Simulation summary

- an O vacancy with 2 N in place of 2 O beside it near the interface of Al2O3 on Si(001), 0.2 Å into the amorphous Al2O3 from interface 1, the upper (001) face of Si against Al2O3: HSE06 (remark: one site in one model; includes a wider rearrangement of the stack; not checked against measurements) passivation reaction energy (negative if exothermic) exchanging atoms with N2 molecules and O2 molecules (Fermi level at mid-gap of Si) 7.84 eV
- an O vacancy with 2 N in place of 2 O beside it near the interface of amorphous HfO2 on amorphous In2O3, 1.0 Å into the amorphous HfO2 from interface 1: r²SCAN (remark: one site in one model; a lower structure may be missing; involves a charge at which two N have bonded as N2 or its anion; the defect moves or rebonds away from this site; an unsure charge correction; its depth differs with its charge; not checked against measurements) passivation reaction energy (negative if exothermic) exchanging atoms with N2 molecules and O2 molecules (Fermi level at mid-gap of amorphous In2O3) 2.65 eV
- O vacancy with 2 N in place of 2 O beside it near the interface of amorphous Al₂O₃ on amorphous SiO₂, at a depth of 0.6 Å in amorphous Al₂O₃ from interface 1: HISS (remark: one site in one model; a lower structure may be missing; includes a wider rearrangement of the stack; not checked against measurements) passivation reaction energy (negative if exothermic) exchanging atoms with N2 molecules and O2 molecules (Fermi level at mid-gap of amorphous Al2O3) 7.07 eV